First-principles data

With rev-vdW-DF2, we obtain for the band of the O-H stretch of weakly hydrogen-bonded OH bonded to Si (one mode per cell) at the reacting site after the step O-H* + SiHCl3 → O-SiHCl2* + HCl on amorphous SiO2 surface model (OH coverage = 4.1 nm⁻²) (simulation cell of 1.5 nm²) (remark: one small patch, and a learned potential made the glass; the product may have lower forms) a mean length of the stretching bonds of 0.978 Å. Calculations on the band of the antisymmetric Mo-Cl stretch of Cl bonded to Mo (mixed with the skeletal bend at Mo bonded to four Cl and N; one mode per cell) at the reacting site before the step N-MoCl4* + NH3 → N-MoCl3(NH2)* + HCl (earlier: MoCl5 binds at N-H and loses Cl as HCl; one surface proton had also moved) on β-Si3N4(0001) with 6.0 NH2 and 6.0 NH per nm² (1.5 nm² cell) with PBEsol yield a mean length of the stretching bonds of 2.324 Å. With rev-vdW-DF2, we obtain for the band of the Si-H stretch of SiH bonded to three Si (2 modes per cell) at the reacting site after the step SiH2Cl* → SiH* + HCl(g) (at two bonded surface atoms (Si-SiH2Cl and Si-H)) on otherwise H-terminated Si(110) (simulation cell of 1.3 nm²) (remark: the product may have lower forms) a mean length of the stretching bonds of 1.506 Å. With rev-vdW-DF2, we obtain for the band of the symmetric N-H stretch of NH2 bonded to two Hf (4 modes per cell) on aminated monoclinic HfO2(001), with 3.8 bridging NH2 and 3.8 bridging OH per nm² (simulation cell of 1.1 nm²) a mean length of the stretching bonds of 1.023 Å.